Compound & Space group & System & Functional & Result \\
\hline
NiCo$_{5}$ & No. 10 & biaxially strained by -1.5% in the (001) plane & PBEsol & d$_{max}$ from Co to its first coordination shell 2.462 angstrom; strain along the (001) plane normal 0.823 % \\
BAlPSb & No. 160 & at p = 4 GPa & PBEsol & cell volume per atom 17 Å3/atom \\
GaCu & No. 221 & - & PET-OMAD-S (machine-learned potential) & cell volume per atom 13 Å3/atom \\
SnSi$_{5}$ & No. 44 & same cell size and shape as GeSi$_{5}$ & PBEsol & Voigt–Reuss–Hill shear modulus 52.00 GPa; VRH Young's modulus 135.1 GPa \\
LaCr2B6 & Immm & - & PBEsol & frequency of the lowest Γ-point optical mode (negative values denote imaginary frequencies) 179.6 1/cm \\
FeTeSe & No. 31 & - & PBEsol & cell volume per atom 18 Å3/atom \\
ScAuCs$_{2}$I$_{6}$ & No. 123 & - & PET-OMat-S (machine-learned potential) & E$_{f}$ -1.2 eV/atom \\
Al$_{2}$CuCo & No. 123 & - & r2SCAN & magnetic moment per atom 0.1 μB/atom \\
Ni$_{2}$Co$_{3}$Fe$_{5}$ & No. 123 & - & PET-OMat-S (machine-learned potential) & E$_{f}$ 0.0 eV/atom \\
Pt6Ge2Si & P-62m & - & WC & average DOS within approximately ±0.2 eV of the Fermi level 0.206 states/eV per atom \\
CoRh & No. 187 & - & PBEsol & magnetic moment per atom 1.2 μB/atom \\
Ti$_{3}$SnBa$_{2}$O$_{9}$ & No. 123 & - & B3LYP & theoretical lowest direct band-gap energy E$_{dir}$ 3.023 eV \\